Q: What does HSE06 at r2SCAN's lattice give for C on Si's site next to Zn on Si's site in diamond cubic Si (Fd-3m) (charge 0, C3v symmetry) (remark: another spin is lower in r2SCAN)?
A: The average C–Si bond length (3 bonds of the defect C, 64-site supercell, single k-point) is 1.954 Å.